{"compound": "gas-phase reaction HfCp2Cl2 + SiH3NHSiH3 → Hf(N(SiH3)2)CpCl2 + CpH", "system": "second reactant: a molecular model of an imide bridge; surface modeled: silicon nitride", "method": "r2SCAN-D4//ωB97X-D3(BJ)", "remark": "not checked against measurements", "reaction enthalpy at 298 K [kJ/mol]": 45.8}
{"compound": "gas-phase reaction Ru(C2H5)Cp(CO) + Si(OH)(OSiH3)3 → RuH(OSi(OSiH3)3)(C2H5)Cp(CO)", "system": "second reactant: a molecular model of a lone silanol; surface modeled: silica", "method": "r2SCAN-D4//ωB97X-D3(BJ)", "remark": "not checked against measurements; a species has a lower, rearranged form", "reaction enthalpy at 298 K [kJ/mol]": 3.3}
{"compound": "homogeneous gas reaction ScBr3 + SiH2 → Sc(SiH2Br)Br2 (bond insertion)", "method": "PBE0-D3(BJ)//ωB97X-D3(BJ)", "remark": "the same calculation in ωB97M-V missed its lab check on transition metals' reaction enthalpies; the bond is only partly broken in the product", "reaction enthalpy at 298 K [kJ/mol]": -187.4}
{"compound": "the gas-phase reaction Sn(acac)2 + H2O → Sn(OH)(acac) + Hacac", "system": "acac: acetylacetonato", "method": "r2SCAN-D4//PBE0-D3(BJ)", "remark": "not checked against measurements", "reaction enthalpy at 298 K [kJ/mol]": 37.0}
{"compound": "gas-phase reaction CH3CH(OH)CH2NCH2 → CH2CHCH2NCH2 + H2O", "method": "PBE0-D3(BJ)", "remark": "not checked against measurements", "reaction enthalpy at 298 K [kJ/mol]": 79.2, "reaction entropy at 298 K and 1 bar [J/(mol K)]": 159}
{"compound": "the gas-phase reaction Si(CH3)2(N(CH3)2)2 + cyclo[NHSiH2NHSiH2] → Si(CH3)2(N(CH3)2)(cyclo[NSiH2NHSiH2]) + HN(CH3)2", "system": "second reactant: a molecular model of a silazane ring of two Si; surface modeled: silicon nitride", "method": "ωB97M-V//ωB97X-D3(BJ)", "remark": "not checked against measurements; a structure keeps a stray imaginary mode", "reaction enthalpy at 298 K [kJ/mol]": -26.4, "Gibbs energy of reaction at 100 °C and 1 bar [kJ/mol]": -29.2, "Gibbs energy of reaction at 200 °C and 1 bar [kJ/mol]": -29.6, "Gibbs energy of reaction at 300 °C and 1 bar [kJ/mol]": -29.8, "Gibbs energy of reaction at 400 °C and 1 bar [kJ/mol]": -30.0}
{"compound": "the gas-phase abstraction RhCl(PF3)2 + CH3 → Rh(PF3)2 + CH3Cl", "method": "ωB97M-V//ωB97X-D3(BJ)", "remark": "this method missed its lab check on transition metals' reaction enthalpies", "reaction enthalpy at 298 K [kJ/mol]": -2.2, "Gibbs energy of reaction at 100 °C and 1 bar [kJ/mol]": -8.0, "Gibbs energy of reaction at 200 °C and 1 bar [kJ/mol]": -9.5, "Gibbs energy of reaction at 300 °C and 1 bar [kJ/mol]": -10.9, "Gibbs energy of reaction at 400 °C and 1 bar [kJ/mol]": -12.1}
{"compound": "gas-phase reaction Al(CH2CHCH2)(CH3)2 → AlH(CH3)2 + CH2CCH2", "method": "ωB97M-V//PBE0-D3(BJ)", "remark": "this method missed its lab check", "reaction enthalpy at 298 K [kJ/mol]": 171.3}